## LaTa on amorphous HfSiO4
r2SCAN results
remark: a learned potential made the glass; this method failed a lab check: effective work function on HfO₂
effective work function: 3.74 eV

## Pt2Ge on InGaP2(001)
r2SCAN with HSE06 band edges results
remark: this method failed a lab check: a barrier's change between two contacts on one III–V crystal; this method failed a lab check: a barrier's change between two nitrides or other such compounds on Si or Ge
electron barrier: 1.09 eV
hole barrier: 0.643 eV